DFT results

r²SCAN+rVV10 gives a neutral S-on-Se antisite in ZrSnS3Se (P3m1) (24-atom cell, from the pure elements) (remark: doubtful: it includes the strain energy of another functional's geometry) a formation energy of -0.5 eV.